1. LaRuVSi2 (space group I-4m2): TPSS total magnetic moment per atom 0.1 μB per atom
2. ε-tricobalt nitride, -1.6% biaxial strain parallel to (10-10): HSEsol total magnetic moment per atom 1.0 μB per atom
3. Zn₄Co₃Fe (space group P4/mmm), -1.5% biaxial strain parallel to (001): DFT-PBEsol total magnetic moment per atom 0.7 μB per atom
4. CuTi₃ (space group Pm-3m), lattice parameters set to Zr₃Cu values: LAK total magnetic moment per atom 1.3 μB per atom
5. CoMn₂Si (space group F-43m), lattice parameters set to Mn₂CoZn values: DFT (LDA) total magnetic moment per atom 0.7 μB per atom
6. NiMnPd₆S₈ (space group P2/m), under uniaxial strain of -0.5% in the [100] direction: hybrid DFT (HSE06) total magnetic moment per atom 0.3 μB per atom
7. AlNiCo (space group P3m1): DFT (r2SCAN) total magnetic moment per atom 0.8 μB per atom
8. Co₆SiSb (space group P4/mmm), under uniaxial strain of -2.25% in the [001] direction: MVS total magnetic moment per atom 1.0 μB per atom
9. cubic calcium ruthenium trioxide (space group Pm-3m): optB88-vdW total magnetic moment per atom 0.3 μB per atom
10. Ni₅Pt₂Fe₂Mn (space group P4/mmm), under uniaxial strain of +1% in the [100] direction: BEEF-vdW total magnetic moment per atom 1.2 μB per atom
11. copper(II) hexafluorozirconate (space group P2₁/c): DFT (r2SCAN) total magnetic moment per atom 0.1 μB per atom
12. Co₂Cu₂Fe₃ (space group C2/m), lattice parameters set to Ru₃Cu₂Co₂ values: DFT (LDA) total magnetic moment per atom 1.6 μB per atom